First-principles data

Crystal, Symmetry, Case, Functional, Result, experiment
S3SeTiZr, No. 156, "Cl at the Se position (Cl_Se), 1 in 4", HSE06, calculated gap between filled and empty levels 0.000 eV, -
low cristobalite (O2Si), -, -, PBEsol, lattice constant a 5.031 Å; lattice constant c 7.015 Å; density 2.247 g/cm³; mean distance to the nearest neighbour 1.619 Å; shortest distance between two atoms 1.619 Å, "a = 4.97, c = 6.94 Å (low-cristobalite), density = 2.3 g/cm³ (cristobalite, tetragonal)"